Simulation summary

| Compound | System | Method | Remark | Stable net charge for EF anywhere between Ev and Ec of bixbyite In2O3 [e] |
|---|---|---|---|---|
| an O vacancy with added NH near the interface of amorphous Al2O3 on bixbyite In2O3(001) | 0.0 Å into the bixbyite In2O3 from interface 1 | r²SCAN | one site in one model; shallow levels aren't counted | 0.00 |